- Mn4P2U [P4_2/mnm, No. 136]: r2SCAN magnetic moment 0.00 μB per atom
- Ca3Ag8Ga3 [Immm]: r2SCAN states at the Fermi level per eV per atom of its element (Ca 3d) 0.48, states at the Fermi level per eV per atom of its element (Ag 4d) 0.052, states at the Fermi level per eV per atom of its element (Ga 4s) 0.088, states at the Fermi level per eV per atom of its element (Ga 4p) 0.68